First-principles data

LaSc5Ir4 (space group P4/mmm, #123) was studied in r2SCAN meta-GGA, where its DOS at EF equals 0.33 per eV per atom. Within r2SCAN meta-GGA, Ta4Rh5Ir (space group P-1) is found to have a DOS at EF of 0.70 per eV per atom. Ta6MoOs (space group I4/mmm, #139) was studied in r2SCAN meta-GGA, where its DOS at EF equals 0.57 per eV per atom. SrLaAuGe (space group F-43m) was studied in r2SCAN meta-GGA, where its DOS at EF equals 0.055 per eV per atom. Within r2SCAN meta-GGA, BaAg3Si (space group I4mm, #107) is found to have a DOS at EF of 0.34 per eV per atom. IrBi4 (space group I41/a) was studied in r2SCAN+rVV10, where its DOS at EF equals 0.37 per eV per atom. CoNi6Pd (space group P4/mmm, #123) was studied in r2SCAN meta-GGA, where its DOS at EF equals 0.95 per eV per atom. La2CoRu2 (space group Immm, #71) was studied in r2SCAN meta-GGA, where its DOS at EF equals 0.75 per eV per atom.